Simulation summary

HSE06 run on zinc monoxide, substitutional bismuth on the zinc site, spin state with total moment 0 μB for defect charge +3 and 1 μB for defect charge +2 (remark: such energies were too low in their lab check) finished: vertical emission energy if radiative (electron capture at charge +3) = 1.29 eV, vertical photoionization energy (hole release from charge +3) = 1.25 eV
DD-r²SCAN run on elemental silicon, substitutional bismuth impurity neighboring a silicon interstitial, total magnetic moment 0 μB for q = +1 and 1 μB for q = 0, metastable configuration at q = +1 (remark: it has rearranged away from the named sites; such values missed their lab check) finished: vertical emission energy if radiative (electron capture at charge +1) = 0.85 eV, vertical photoionization energy (electron release from charge 0) = 0.92 eV, vertical emission energy if radiative (hole capture at charge 0) = 0.23 eV, vertical photoionization energy (hole release from charge +1) = 0.30 eV
HSE06 run on beta-trisilicon tetranitride in No. 176, substitutional phosphorus on the silicon site neighboring oxygen in an interstitial position, spin state with total moment 1 μB for defect charge 0 and 0 μB for defect charge -1 (remark: it has rearranged away from the named sites; such energies were too low in their lab check) finished: vertical emission energy if radiative (electron capture at charge 0) = 3.17 eV, vertical photoionization energy (electron release from charge -1) = 5.01 eV, vertical emission energy if radiative (hole capture at charge -1) = 0.76 eV, vertical photoionization energy (hole release from charge 0) = 2.59 eV
DD-r²SCAN run on 3C-carborundum, substitutional fluorine on the carbon site, spin state with total moment 1 μB for defect charge +2 and 0 μB for defect charge +1 (remark: such values missed their lab check) finished: vertical emission energy if radiative (electron capture at charge +2) = 0.72 eV, vertical photoionization energy (electron release from charge +1) = 2.29 eV, vertical emission energy if radiative (hole capture at charge +1) = 0.31 eV, vertical photoionization energy (hole release from charge +2) = 1.88 eV
HSE06 run on cubic yttrium sesquioxide, substitutional titanium on the yttrium site, Y sublattice position coordinated by 6 O atoms, mean separation 2.28 Å, total spin magnetization 0 μB (charge state +1), 1 μB (charge state 0) (remark: such energies were too low in their lab check) finished: vertical emission energy if radiative (electron capture at charge +1) = 0.75 eV, vertical photoionization energy (electron release from charge 0) = 3.26 eV
r²SCAN run on beta-Ga2O3 in C2/m, Ti on Ga's site next to interstitial H, on the Ga site with 6 O neighbours at a mean 2.00 Å, net spin 0 μB at charge +2 and 1 μB at charge +1, in a metastable form at charge +1 (remark: the pair isn't bound at some charges; the host also self-traps holes; such energies were too low in their lab check) finished: vertical emission energy if radiative (hole capture at charge +1) = 1.69 eV
HSE06 run on gallium mononitride, substitutional arsenic on the nitrogen site neighboring substitutional arsenic on the nitrogen site, spin state with total moment 0 μB for defect charge +2 and 1 μB for defect charge +1 (remark: such energies were too low in their lab check) finished: vertical emission energy if radiative (electron capture at charge +2) = 1.08 eV, vertical photoionization energy (electron release from charge +1) = 2.90 eV, vertical emission energy if radiative (hole capture at charge +1) = 0.31 eV, vertical photoionization energy (hole release from charge +2) = 2.13 eV
DD-r²SCAN run on hafnium zirconate in No. 7, substitutional tungsten on the hafnium site neighboring hydrogen in an interstitial position, total magnetic moment 1 μB for q = 0 and 2 μB for q = -1, metastable configuration at q = 0 (remark: the host also self-traps holes; such values missed their lab check) finished: vertical emission energy if radiative (hole capture at charge -1) = 3.09 eV, vertical photoionization energy (hole release from charge 0) = 5.36 eV
r²SCAN run on α-quartz silicon(IV) oxide in No. 154, substitutional phosphorus on the silicon site neighboring an oxygen interstitial, total magnetic moment 1 μB for q = 0 and 0 μB for q = -1, metastable configuration at q = -1 (remark: such energies were too low in their lab check) finished: vertical emission energy if radiative (electron capture at charge 0) = 2.03 eV, vertical photoionization energy (electron release from charge -1) = 5.12 eV, vertical emission energy if radiative (hole capture at charge -1) = 1.48 eV, vertical photoionization energy (hole release from charge 0) = 4.58 eV
HSE06 run on corundum (aluminum(III) oxide), tungsten in an interstitial position, spin state with total moment 0 μB for defect charge +4 and 1 μB for defect charge +3 (remark: the same atoms are lower as another defect; one charge is never the lowest (negative U); the spin is unsure; it has rearranged away from the named sites; such energies were too low in their lab check) finished: vertical emission energy if radiative (electron capture at charge +4) = 3.82 eV, vertical photoionization energy (electron release from charge +3) = 6.15 eV, vertical emission energy if radiative (hole capture at charge +3) = 1.96 eV, vertical photoionization energy (hole release from charge +4) = 4.30 eV
HISS run on carbon in No. 227, substitutional cadmium impurity, spin state with total moment 1 μB for defect charge -1 and 0 μB for defect charge -2 (remark: such values missed their lab check) finished: vertical emission energy if radiative (electron capture at charge -1) = 2.07 eV, vertical photoionization energy (electron release from charge -2) = 2.30 eV, vertical emission energy if radiative (hole capture at charge -2) = 3.72 eV, vertical photoionization energy (hole release from charge -1) = 3.95 eV
HISS run on cubic diindium trioxide, substitutional titanium on the indium site neighboring the indium vacancy, 6-fold O-coordinated In site (mean distance 2.18 Å) and 6-fold O-coordinated In site (mean distance 2.19 Å), total magnetic moment 1 μB for q = +1 and 0 μB for q = 0 (remark: one charge is never the lowest (negative U); the host also self-traps holes; such values missed their lab check) finished: vertical emission energy if radiative (hole capture at charge 0) = 0.75 eV
HSE06 run on tetragonal germanium(IV) oxide, substitutional mercury on the germanium site, spin state with total moment 1 μB for defect charge +1 and 2 μB for defect charge 0 (remark: such energies were too low in their lab check) finished: vertical emission energy if radiative (electron capture at charge +1) = 2.27 eV, vertical photoionization energy (hole release from charge +1) = 1.50 eV
r²SCAN run on indium gallium zinc oxide in No. 10, substitutional hafnium on the indium site neighboring the gallium vacancy, cations ordered, In site with 6 O at a mean 2.19 Å, net moment 0 μB at charge +2 and 1 μB at charge +1, taken in its metastable configuration at charge +2 and at charge +1 (remark: the same atoms are lower as another defect; the spin is unsure; may be a broken-symmetry spin state; such energies were too low in their lab check) finished: vertical emission energy if radiative (electron capture at charge +2) = 1.17 eV, vertical photoionization energy (hole release from charge +2) = 0.62 eV
DD-r²SCAN run on monoclinic zirconium(IV) oxide, substitutional selenium on the oxygen site, 3-fold Zr-coordinated O site, mean distance 2.09 Å, total magnetic moment 0 μB for q = +4 and 1 μB for q = +3, metastable configuration for q = +4 (remark: it has rearranged away from the named sites; one charge is never the lowest (negative U); the host also self-traps holes; such values missed their lab check) finished: vertical emission energy if radiative (hole capture at charge +3) = 0.27 eV, vertical photoionization energy (hole release from charge +4) = 4.06 eV
HSE06 run on anatase TiO2 in I41/amd, Cu on Ti's site, net spin 2 μB at charge -1 and 1 μB at charge -2 (remark: the host also self-traps holes; such energies were too low in their lab check) finished: vertical emission energy if radiative (hole capture at charge -2) = 0.54 eV, vertical photoionization energy (hole release from charge -1) = 2.59 eV
r²SCAN run on monoclinic hafnium(IV) oxide, hydrogen in an interstitial position neighboring an oxygen interstitial, total magnetic moment 1 μB for q = -2 and 0 μB for q = -3, metastable configuration at q = -2 (remark: one charge is never the lowest (negative U); the pair isn't bound at some charges; the host also self-traps holes; such energies were too low in their lab check) finished: vertical emission energy if radiative (hole capture at charge -3) = 0.74 eV, vertical photoionization energy (hole release from charge -2) = 4.00 eV
HSE06 run on BN in F-43m, Cu on B's site, net spin 2 μB at charge 0 and 1 μB at charge -1, in a metastable form at charge 0 (remark: such energies were too low in their lab check) finished: vertical emission energy if radiative (electron capture at charge 0) = 3.52 eV, vertical photoionization energy (electron release from charge -1) = 4.31 eV, vertical emission energy if radiative (hole capture at charge -1) = 1.48 eV, vertical photoionization energy (hole release from charge 0) = 2.27 eV
HISS run on hafnon (hafnium(IV) silicate), substitutional nitrogen on the oxygen site, total magnetic moment 1 μB for q = +2 and 0 μB for q = +1, metastable configuration at q = +1 (remark: one charge is never the lowest (negative U); the same atoms are lower as another defect; such values missed their lab check) finished: vertical emission energy if radiative (electron capture at charge +2) = 4.71 eV, vertical photoionization energy (electron release from charge +1) = 7.50 eV, vertical emission energy if radiative (hole capture at charge +1) = 0.71 eV, vertical photoionization energy (hole release from charge +2) = 3.50 eV
HISS run on sphalerite (zinc monosulfide), substitutional scandium on the zinc site, spin state with total moment 0 μB for defect charge +1 and 1 μB for defect charge 0 (remark: such values missed their lab check) finished: vertical emission energy if radiative (electron capture at charge +1) = 0.34 eV, vertical photoionization energy (electron release from charge 0) = 1.16 eV, vertical emission energy if radiative (hole capture at charge 0) = 2.77 eV, vertical photoionization energy (hole release from charge +1) = 3.58 eV
HISS run on zircon (ZrSiO4), substitutional lanthanum on the zirconium site, spin state with total moment 2 μB for defect charge +1 and 1 μB for defect charge 0 (remark: such values missed their lab check) finished: vertical emission energy if radiative (electron capture at charge +1) = 5.32 eV, vertical photoionization energy (hole release from charge +1) = 2.09 eV
HSE06 run on germanium, substitutional carbon impurity neighboring a substitutional phosphorus impurity, spin state with total moment 1 μB for defect charge 0 and 0 μB for defect charge -1 (remark: the pair isn't bound at some charges; such energies were too low in their lab check) finished: vertical emission energy if radiative (electron capture at charge 0) = 0.08 eV, vertical photoionization energy (electron release from charge -1) = 0.34 eV, vertical emission energy if radiative (hole capture at charge -1) = 0.45 eV, vertical photoionization energy (hole release from charge 0) = 0.71 eV
HISS run on zinc-blende GaP in F-43m, Pt on Ga's site, net spin 1 μB at charge 0 and 0 μB at charge -1 (remark: the spin is unsure; a lower electronic state was found; such values missed their lab check) finished: vertical emission energy if radiative (electron capture at charge 0) = 1.28 eV, vertical photoionization energy (electron release from charge -1) = 1.73 eV, vertical emission energy if radiative (hole capture at charge -1) = 0.81 eV, vertical photoionization energy (hole release from charge 0) = 1.26 eV
HISS run on A-type lanthanum sesquioxide, substitutional carbon on the oxygen site, total magnetic moment 1 μB for q = +5 and 0 μB for q = +4, metastable configuration at q = +5 (remark: it has rearranged away from the named sites; one charge is never the lowest (negative U); an unsure charge correction; such values missed their lab check) finished: vertical emission energy if radiative (electron capture at charge +5) = 3.07 eV
HSE06 run on tetragonal SrTiO3 in I4/mcm, Ag on Ti's site, net spin 1 μB at charge -2 and 0 μB at charge -3 (remark: depends on the cell's size; may include a distortion of the host itself; such energies were too low in their lab check) finished: vertical emission energy if radiative (electron capture at charge -2) = 0.16 eV, vertical photoionization energy (electron release from charge -3) = 2.27 eV, vertical emission energy if radiative (hole capture at charge -3) = 1.08 eV, vertical photoionization energy (hole release from charge -2) = 3.19 eV
DD-r²SCAN run on aluminium nitride, substitutional gallium on the aluminum site neighboring the nitrogen vacancy, spin state with total moment 0 μB for defect charge +3 and 1 μB for defect charge +2 (remark: such values missed their lab check) finished: vertical emission energy if radiative (electron capture at charge +3) = 4.15 eV, vertical photoionization energy (electron release from charge +2) = 6.49 eV, vertical emission energy if radiative (hole capture at charge +2) = 0.15 eV, vertical photoionization energy (hole release from charge +3) = 2.50 eV